First-principles data

| compound | symmetry | system | theory | E_form [eV atom⁻¹] |
|---|---|---|---|---|
| LuFeSi | Pnma | no spin | r2SCAN | -0.44 |
| Rb2GeBr6 | Fm-3m, No. 225 | - | PBE | -1.10 |
| Y7ScO12 | R-3, No. 148 | - | r2SCAN | -3.87 |
| NpAs | Pm-3m, No. 221 | - | PBE | -0.55 |
| Lu4Nb2O11 | P2, No. 3 | - | PBE | -3.14 |
| PtPb2 | Pnnm, No. 58 | - | r2SCAN | -0.22 |
| GdRh5H4 | P1 | - | r2SCAN | -0.23 |
| ZrCo3Ni2 | P6/mmm, No. 191 | - | PBE | -0.20 |
| Lu2SnTe4 | C2/m | - | r2SCAN+rVV10 | -1.15 |
| CoVO(PO4) | C2/c | - | r2SCAN+U | -2.28 |
| Ca8Mg8Ti3Si5O32 | Pm, No. 6 | - | r2SCANh | -3.24 |
| ScCr2Al4 | I4/mmm, No. 139 | spin-unpolarized | r2SCAN | -0.21 |
| N3I | P21/m, No. 11 | - | r2SCAN | 0.77 |
| Sr2CuMnO3S | P4/nmm, No. 129 | - | r2SCAN | -2.22 |
| K2NiF4-type Rb2ZnF4 | - | - | r2SCAN | -2.86 |
| CoGe2 | Cmce, No. 64 | - | PBEsol | -0.24 |